Computed values

Sn3La5 [P6_3/mcm, hexagonal] by PBE+D3(BJ) -> density of states within about 0.4 eV of the Fermi level 1.093 states/eV per atom